Simulation summary

compound; space group; system; method; conduction band minimum below the vacuum level [eV]
Ti₂CeO₆; P3̄1m; (112̄0) surface plane, 5.1 Å film; r2SCAN+rVV10; 5.4
ZnMg₃O₄; Imm2; (100) surface plane, 8.7 Å film; DFT (PBEsol); 2.8
SiN₂; Pa3̄; (110) surface plane, 9.4 Å film; DFT-LDA; 5.1
HgCdTe₂; Pnma; (001) surface plane, 12.0 Å film; WC; 3.8
Cr₂MnAg₂S₆; C2/m; (010) surface plane, 10.2 Å film; WC; 4.7
Ti₃MgO₆; -; (112̄0) thin film, about 8 Å thick (on the ordered crystal's own axes); hybrid DFT (HSE06); 3.7
Pb₄CaS₅; Immm; (001) surface plane, 10.4 Å film; DFT (r2SCAN); 3.6
TiZr₂HfS₈; P2; atomically thin sheet, 1 layer; r2SCAN+D3(BJ); 5.5